Simulation summary

Calculations on the (10-11) surface of SnBr2 (P63/m) (8.1 Å film) with GGA-PBEsol yield a surface formation energy of 0.12 J/m2.
Calculations on orthorhombic Ni₅Al₃ (Cmmm) with LDA (remark: doubtful: it includes the strain energy of another functional's geometry) yield an enthalpy of formation of -0.59 eV per atom.
Calculations on orthorhombic Zr₃CoGe₂ (Pnma) with GGA-PBEsol yield a wavenumber of the lowest-lying optical phonon at the Brillouin zone centre (negative if imaginary) of 63.60 cm^-1.
Calculations on Co5Te6 (R-3) with r²SCAN (remark: doubtful: a missing or small moment may come from starting with too little spin, or none) yield an electronic DOS in a window of about ±0.4 eV centered on the Fermi energy of 0.705 states/eV per atom, an arithmetic mean of the Voigt and Reuss shear moduli of 52.66 GPa, a VRH Young's modulus of 134.8 GPa, an elastic tensor component C11 of 188.4 GPa, an elastic tensor component C12 of 69.53 GPa and an elastic tensor component C13 of 69.29 GPa.
Calculations on the (101) surface of RhPd5 (P4/mmm) (10.6 Å film) with GGA-PBEsol yield a surface formation energy of 2.09 J/m2.
Calculations on a neutral gallium antisite on the indium site (GaIn) in a sheet of InGa₃Se₃S (32-atom cell) with vdW-DF3-opt1 yield an E_vac − E_VBM of 6.08 eV.
Calculations on tetragonal TiNbCo₄Al₂ (P4̄m2) with r²SCAN yield an a-axis lattice constant of 3.541 Å and a length of lattice vector c of 8.033 Å.
Calculations on Sc3Cu2 (P4/mmm) with r2SCAN+D3(BJ)-ATM (remark: doubtful: it includes the strain energy of another functional's geometry) yield an enthalpy of formation of -0.21 eV per atom.
Calculations on an arsenic substitutional on tellurium (AsTe) (next to 3 Hg and 1 Zn) in monoclinic MgHg₂Zn₃Te₆ (Cm) (16.7% As) with LDA yield a theoretical widest band gap in the vicinity of the Fermi level of 0.244 eV and a theoretical E_LUMO − E_HOMO of 0.000 eV.
With HSE06, we obtain for Au substituting for Ir in YTiNbIr2 (I-4m2) (1 in 10) (remark: doubtful: it includes the strain energy of another functional's geometry) a substitutional energy of 1.66 eV.
Calculations on tetragonal AgHg₂InSe₄ (I4̄2m) with PET-MAD-S 1.6 (machine-learned potential) yield a bulk elastic modulus of 47 GPa.
Calculations on the (112̄0) face of rhombohedral In₃GaP₂Sb₂ (R3m) (8.6 Å film) with HSE06 yield an E_vac − E_VBM of 5.26 eV.
Calculations on the (001) face of monoclinic CoPd₂ (C2/m) (11.9 Å film) with HSE06 (remark: doubtful: the cells may be in different spin or electronic states, so their differences needn't come from the stated change) yield a magnetization M of 0.95 μB/atom.
Calculations on the (0001) face of hexagonal Au₃Ag (P6₃/mmc) (7.2 Å film) with r2SCAN+rVV10 yield an electron work function of 5.26 eV.
Calculations on Lu6IrO12 (R-3) with r²SCAN yield a cell volume per atom of 12.7 Å^3/atom.
With rev-vdW-DF2, we obtain for a neutral vacant phosphorus site (VP) (site 2 of 4) in rhombohedral CdAl₄P₄Se (R3m) (40-atom cell) (remark: doubtful: the moment doesn't fit the electron count, so bands are partly filled on this k-mesh) a total magnetization of the cell of 0.556 μ_B and a largest on-site spin moment of 0.030 μ_B.
Calculations on the (101) face of tetragonal CeRuAsO (P4/nmm) (7.2 Å film) with PBEsol+SOC yield an electron work function of 2.94 eV.
Calculations on monoclinic Pt₄NiCu₅ (C2/m) with EAM (force field) yield a cell volume per atom of 12.3 Å^3/atom.
Calculations on a nickel substitutional on copper (NiCu) (12-fold site) in hexagonal Hf₃Cu₄Si₂ (P6̄2m) (1 in 12) with vdW-DF2 yield an electronic DOS in a window of about ±0.4 eV centered on the Fermi energy of 0.365 states/eV per atom.
Calculations on Ag substituting for Cd (site 2 of 2) in CdZn2S3 (Cm) (1 in 6) with HSE06 (remark: doubtful) yield a total magnetization of the cell of 0.998 μ_B.
Calculations on the (112̄0) face of hexagonal La₂GaAl₂Ge (P6̄m2) (6.5 Å film) with r²SCAN yield an electronic DOS in a window of about ±0.2 eV centered on the Fermi energy of 0.778 states/eV per atom.
Calculations on a neutral Ta-on-Si antisite in Ta4CoSi (I422) (24-atom cell, from the pure elements) with HSE06 (remark: doubtful: it includes the strain energy of another functional's geometry) yield an E_f of 4.19 eV.
Calculations on a neutral vacant selenium site (VSe) in monoclinic FeSeO₃F (P2₁/c) (48-atom cell) with LDA+U (remark: not the ground state) yield a theoretical widest band gap in the vicinity of the Fermi level of 0.405 eV and a theoretical E_LUMO − E_HOMO of 0.312 eV.
Calculations on tetragonal Al₂BP₂As (I4̄m2) with GGA-PBEsol (remark: without LO-TO splitting) yield a highest Γ-point phonon frequency of 629 cm^-1.
With r²SCAN, we obtain for a silver substitutional on germanium (AgGe) in hexagonal Mn₃Ge (P6₃/mmc) (25% Ag) an electronic DOS in a window of about ±0.4 eV centered on the Fermi energy of 0.720 states/eV per atom, an electron spin polarization in an energy window around E_F of -47.89 %, a total magnetization of the cell of 45.67 μ_B and a largest on-site spin moment of 3.936 μ_B.
With HSE06, we obtain for a lead substitutional on aluminum (PbAl) (site 2 of 4) in orthorhombic TiWPt₂Al₄ (Pmm2) (1 in 16) an electronic DOS in a window of about ±0.4 eV centered on the Fermi energy of 0.365 states/eV per atom.
Calculations on the (001) face of monoclinic Ti₂W₂C₃ (C2/m) (5.1 Å film) with GGA-PBEsol yield an electronic DOS in a window of about ±0.2 eV centered on the Fermi energy of 0.702 states/eV per atom.
Calculations on the (010) surface of AgGaSTe (Cc) (12.7 Å film) with r²SCAN yield an E_vac − E_VBM of 5.65 eV.
Calculations on a germanium substitutional on sulfur (GeS) in 2H-TaS₂ (P6₃/mmc) (1 in 16) with vdW-DF2 (remark: doubtful: it includes the strain energy of another functional's geometry) yield a substitutional energy of 3.37 eV.
With MS0, we obtain for a vanadium substitutional on molybdenum (site 4 of 5) in trigonal Ta₂WMo₅N₈ (P3m1) (20% V) an electronic DOS in a window of about ±0.4 eV centered on the Fermi energy of 0.326 states/eV per atom.
Calculations on Ge substituting for B (next to 4 As) in B4PAs2Sb (R3m) (1 in 16) with BEEF-vdW yield a theoretical E_LUMO − E_HOMO of 0.000 eV.
With GGA-PBEsol, we obtain for Mg2La8In (C2/m) an electronic DOS in a window of about ±0.4 eV centered on the Fermi energy of 1.173 states/eV per atom.